First-principles data

We ran RPBE on rescaled PBEsol geometries on the step along [-12-10] on the (10-10) surface of Co in P63/mmc (unreconstructed, terrace ending in a close pair of planes, one layer high, from the vicinal (30-31) surface with terraces 11.9 Å wide, second lowest-energy edge termination in PBEsol, whose least coordinated atom is Co with 6 neighbours) (remark: such dipoles came out smaller than the few measured ones) and found that its step dipole moment per period (positive if it lowers the work function) is 0.279 D. We ran RPBE on rescaled PBEsol geometries on step B, running along a close-packed row and exposing a triangular microfacet, on the titanium-terminated (111) surface of cubic TiN in Fm3̄m, no. 225 (monolayer-high unreconstructed step from the (332) vicinal surface, terrace width 13.8 Å, most stable edge termination in PBEsol for μ midway between the elemental limits, lowest-coordinated edge atom Ti (CN 3), N excess of 0.67 atoms per step period over bulk plus terraces) (remark: such dipoles came out smaller than the few measured ones) and found that its step dipole moment per period (positive if it lowers the work function) is 0.417 D.